DFT results

PW91 predicts that I substituting for Te in a sheet of BiSbSe2Te (25% I) (remark: doubtful: the moment doesn't fit the electron count, so bands are partly filled on this k-mesh) has a total spin moment ms of the cell of 0.554 Bohr magnetons and a maximum atom-resolved spin moment of 0.032 Bohr magnetons.
MS2 predicts that an Al substitutional on Si (Al_Si) (site 1 of 2) in magnesium metasilicate (MgSiO₃) (space group #44) (16.7% Al substitution) (remark: doubtful) has a total spin moment ms of the cell of 1 Bohr magnetons.
PBEsol0 predicts that a Cl substitutional on S (Cl_S) (site 2 of 2) in alpha-disodium disulfide (space group #189) (16.7% Cl substitution) (remark: doubtful) has a total spin moment ms of the cell of 0.333 Bohr magnetons and a maximum atom-resolved spin moment of 0.168 Bohr magnetons.
TPSS gives a W substitutional on Ti (W_Ti) in rutile titanium(IV) oxide (space group #136) (substituted fraction x = 1/8) (remark: doubtful) a total spin moment ms of the cell of 0.293 Bohr magnetons and a maximum atom-resolved spin moment of 0.098 Bohr magnetons.
PBE predicts that an In substitutional on Mo (In_Mo) in a sheet of molybdenum(IV) sulfide (MoS₂) (substituted fraction x = 1/12) (remark: doubtful: the moment doesn't fit the electron count, so bands are partly filled on this k-mesh) has a total spin moment ms of the cell of 1.5 Bohr magnetons and a maximum atom-resolved spin moment of 0.161 Bohr magnetons.
PBE gives a C substitutional on N (C_N) (next to 3 In and 1 Sc) in ScIn₂AlGa₂N₆ (space group #8) (substituted fraction x = 1/18) (remark: doubtful) a total spin moment ms of the cell of 0.329 Bohr magnetons and a maximum atom-resolved spin moment of 0.081 Bohr magnetons.
HSE06 gives a Fe substitutional on In (Fe_In) (next to 2 As, 1 P and 1 Sb) in In₆SbAs₂P₃ (space group #157) (substituted fraction x = 1/18) a total spin moment ms of the cell of 5 Bohr magnetons and a maximum atom-resolved spin moment of 3.624 Bohr magnetons.
WC predicts that a Mo substitutional on Ta (Mo_Ta) (site 2 of 2) in CaZrTa₂O₈ (space group #5) (substituted fraction x = 1/4) has a total spin moment ms of the cell of 1 Bohr magnetons and a maximum atom-resolved spin moment of 0.726 Bohr magnetons.
revPBE+D3(BJ) gives a Ge substitutional on Sb (Ge_Sb) (site 5 of 5) in BiSb₅Te₆ (space group #156) (20% Ge substitution) (remark: doubtful) a total spin moment ms of the cell of 0.185 Bohr magnetons and a maximum atom-resolved spin moment of 0.050 Bohr magnetons.
PBEsol gives a neutral Bi vacancy (site 1 of 2) in PbBi2TiO6 (space group R3) (30-atom cell) (remark: doubtful: the moment doesn't fit the electron count, so bands are partly filled on this k-mesh) a total spin moment ms of the cell of 0.876 Bohr magnetons and a maximum atom-resolved spin moment of 0.155 Bohr magnetons.
rev-vdW-DF2 predicts that a Sb substitutional on S (Sb_S) in lead sulphide (PbS) (space group #186) (substituted fraction x = 1/18) (remark: doubtful) has a total spin moment ms of the cell of 0.109 Bohr magnetons and a maximum atom-resolved spin moment of 0.015 Bohr magnetons.
PBE gives a P substitutional on Se (P_Se) (next to 2 Sn and 1 Zr) in ZrSnS₂Se₂ (space group #6) (substituted fraction x = 1/8) (remark: doubtful) a total spin moment ms of the cell of 0.408 Bohr magnetons and a maximum atom-resolved spin moment of 0.238 Bohr magnetons.
PBEsol predicts that B substituting for C (site 2 of 6) in SnSi5C6 (space group P3m1) (1 in 24) (remark: doubtful) has a total spin moment ms of the cell of 0.247 Bohr magnetons and a maximum atom-resolved spin moment of 0.033 Bohr magnetons.
PBEsol gives C substituting for N (next to 3 Si) in Ge3Si3N8 (space group P-6) (12.5% C) (remark: doubtful) a total spin moment ms of the cell of 0.111 Bohr magnetons and a maximum atom-resolved spin moment of 0.042 Bohr magnetons.
LDA predicts that Co at a substitutional site (Co_Ru) in elemental ruthenium (Ru) (2.78% Co substitution) has a total spin moment ms of the cell of 0.001 Bohr magnetons and a maximum atom-resolved spin moment of 0.001 Bohr magnetons.
PBE predicts that a neutral vacant O site (Va_O) (site 4 of 5) in NbVO₅ (space group #9) (28-atom simulation cell) has a total spin moment ms of the cell of 1.999 Bohr magnetons.
PBE predicts that a neutral Al vacancy (site 2 of 2) in InGa3Al2P6 (space group P1) (24-atom cell) (remark: doubtful) has a total spin moment ms of the cell of 0.115 Bohr magnetons and a maximum atom-resolved spin moment of 0.033 Bohr magnetons.
r2SCAN+rVV10 gives a Cd substitutional on Ga (Cd_Ga) (site 3 of 4) in ordered GaSe₀.₂₅S₀.₇₅ (space group #156) (substituted fraction x = 1/16) (remark: doubtful: the moment doesn't fit the electron count, so bands are partly filled on this k-mesh) a total spin moment ms of the cell of 0.778 Bohr magnetons and a maximum atom-resolved spin moment of 0.069 Bohr magnetons.
r2SCAN gives a neutral H interstitial (Hᵢ) in Ag₃CuI₄ (space group #215) (32-atom simulation cell) a total spin moment ms of the cell of 1 Bohr magnetons and a maximum atom-resolved spin moment of 0.135 Bohr magnetons.
r2SCAN+D3(BJ) gives a Ge substitutional on Bi (Ge_Bi) in demicheleite-(Br) (bismuth thiobromide) (substituted fraction x = 1/8) a total spin moment ms of the cell of 0.999 Bohr magnetons and a maximum atom-resolved spin moment of 0.276 Bohr magnetons.
r2SCAN gives Sb substituting for Si (site 1 of 2) in TiSiC2 (space group P3m1) (1 in 8) a total spin moment ms of the cell of 0.998 Bohr magnetons and a maximum atom-resolved spin moment of 0.105 Bohr magnetons.
PBE predicts that a neutral vacant Hg site (Va_Hg) (next to 1 S and 3 Se) in ordered Hg₀.₄Zn₀.₆S₀.₄Se₀.₆ (space group #8) (30-atom simulation cell) (remark: doubtful) has a total spin moment ms of the cell of 0.211 Bohr magnetons and a maximum atom-resolved spin moment of 0.034 Bohr magnetons.
r2SCAN gives a neutral Sr vacancy in Sr2LaRuO6 (space group R-3) (30-atom cell) (remark: not the ground state) a total spin moment ms of the cell of 7 Bohr magnetons and a maximum atom-resolved spin moment of 1.461 Bohr magnetons.
PBEsol gives a Sc substitutional on Sr (Sc_Sr) in Sr₂ZnN₂ (space group #139) (substituted fraction x = 1/10) (remark: doubtful) a total spin moment ms of the cell of 0.334 Bohr magnetons and a maximum atom-resolved spin moment of 0.022 Bohr magnetons.